At the transition-state theory on r2SCAN+rVV10 level, the reaction Si-N + CH3OH → Si-OCH3 + H-N of one molecule with one Si-N bond in amorphous SiCN:H with a hydrogen content of 39 at.% (simulation cell Si36N22C28H54) (N bound to 3 Si is displaced from Si with 1 N and 3 C ligands, at a single representative 1.77 Å bond forming Si–N–Si angles of 113° and 119°) (remark: not checked against measurements; the glass is a bond-switching model; no tunnelling or back reaction) shows a pre-exponential factor including the ZPE term at 900 °C (log10 of the value in s⁻¹) of 13.2.
At the transition-state theory on r2SCAN+rVV10 level, the reaction Si-O + HBr → Si-Br + H-O of one molecule with one Si-O bond in porous organosilicate glass (SiCOH) with a CH3:Si ratio of 2:3 (Si27C18O45H54 model) (one typical bond, r = 1.62 Å, θ(Si–O–Si) = 141°, nearest neighbors of attacked Si: 3 O and 1 C, of leaving O: 2 Si) (remark: not checked against measurements; the glass is a bond-switching model; rough, as the saddle's unstable mode wasn't resolved; no tunnelling or back reaction) shows a pre-exponential factor including the ZPE term at 25 °C (log10 of the value in s⁻¹) of 10.4, a log10 rate coefficient (s⁻¹, molecule already at the bond, 400 °C) of 0.3, a lg r at 400 °C (reaction frequency r per bond in s⁻¹, gas uptake equilibrated at 1 bar) of -4.4, a pre-exponential factor including the ZPE term at 400 °C (log10 of the value in s⁻¹) of 11.0, a log10 rate coefficient (s⁻¹, molecule already at the bond, 900 °C) of 5.0 and a lg r at 900 °C (reaction frequency r per bond in s⁻¹, gas uptake equilibrated at 1 bar) of -0.4.